Calculations on strontium chromium rhodium phosphide (SrCrRhP₂) (I4̄m2, tetragonal) with r2SCAN meta-GGA yield a K0 of 82 GPa.
Calculations on intermetallic NbRu₅ (Cmmm, orthorhombic) with r2SCAN meta-GGA yield a K0 of 293 GPa.
With r2SCAN meta-GGA, we obtain for AgCu₂MgO₁₀Se₂ (P1, triclinic) a K0 of 51 GPa.
With r2SCAN+rVV10, we obtain for C₁₄H₁₆N₆NiO₄S₂ (P1̄, triclinic) a K0 of 15 GPa.
Calculations on cobalt titanium germanide (Co₂TiGe) (Fm3̄m, cubic) with r2SCAN meta-GGA yield a K0 of 199 GPa.
With r2SCAN meta-GGA, we obtain for magnesium nickel arsenide (MgNi₂As₂) (C2/m, monoclinic) a K0 of 109 GPa.
Calculations on intermetallic LaPdAgZn (R3m, rhombohedral) with r2SCAN meta-GGA yield a K0 of 77 GPa.
Calculations on barium osmium hydride (Ba₂OsH₆) (Fm3̄m, cubic) with r2SCAN meta-GGA yield a K0 of 46 GPa.